DFT results

According to r²SCAN, Nb₁₂Mn₃Fe (No. 202) has a mass density of 8.09 g/cm³, an energy relative to competing phases of 26 meV/atom, an atomization energy per atom of 5.71 eV/atom and a density of states at the Fermi energy of 0.62 per eV per atom.

According to r2SCAN+rVV10, LaPdBi₂ (No. 129) has a mass density of 10.17 g/cm³, an atomization energy per atom of 4.26 eV/atom and a density of states at the Fermi energy of 0.674 per eV per atom.

At the r²SCAN level, Al(N3)3 (Pm-3m) shows a mass density of 1.06 g/cm³, an energy relative to competing phases of 602 meV/atom and an atomization energy per atom of 4.41 eV/atom.

At the r2SCAN+rVV10 level, SnGe₂O₅ (No. 147) shows a mass density of 5.66 g/cm³, an energy relative to competing phases of 38 meV/atom and an atomization energy per atom of 4.99 eV/atom.